A Br atom (bonded to In of the surface) of reacted HBr (split into Br (on In) and H (on P)) on clean InP(110) (areal coverage of 0.68 per square nanometer) was studied in r²SCAN+rVV10 (remark: other products may be lower), where its bromine–indium bond distance to the surface equals 2.57 angstrom and its vertical position with respect to the top non-H surface atom prior to adsorption equals 1.6 angstrom.